First-principles data

RbLiO2 (space group Pnma); r²SCAN; average volume per atom: 14.2 Å³ per atom
CuRu₂Br₆ (space group Cm, #8); r²SCAN; average volume per atom: 24.1 Å³ per atom
Ga₄Ge₉P₁₀Te₃ (space group Pm-3, #200); r²SCAN+rVV10; average volume per atom: 20.6 Å³ per atom
BeSe (space group Pmna, #53); r²SCANh; average volume per atom: 17.5 Å³ per atom
Rb3NbO4 (space group P213); HSE; average volume per atom: 22.5 Å³ per atom
ScNi4Si (space group Cccm); r²SCAN; average volume per atom: 12.5 Å³ per atom
LiScU2O4Cl8 (space group P-1); r²SCAN+rVV10; average volume per atom: 22.2 Å³ per atom
KSc3In2Se6 (space group Cmcm); r²SCAN; average volume per atom: 25.7 Å³ per atom
Fe7Co8Te2 (space group P4mm); r²SCAN; average volume per atom: 13.6 Å³ per atom
LiCuZnSiS₄ (space group P-42₁m, #113); r²SCAN; average volume per atom: 18.6 Å³ per atom
Pd₄Cd₃Al (space group P4/mmm, #123); r²SCAN; average volume per atom: 16.3 Å³ per atom
NaAg₂Te₂ (space group P-3m1, #164); r²SCAN; average volume per atom: 27.4 Å³ per atom
Pb₂PdSn₃O₁₂ (space group Cmmm, #65); r²SCAN+rVV10; average volume per atom: 12.4 Å³ per atom
Ca6Ga2As2Se5 (space group P63/mmc); r²SCAN+rVV10; average volume per atom: 24.7 Å³ per atom
OsAsSe (space group P2₁/c, #14); r²SCAN+rVV10; average volume per atom: 17.7 Å³ per atom
Gd₃YO₆ (space group R-3, #148); r²SCAN; average volume per atom: 15.6 Å³ per atom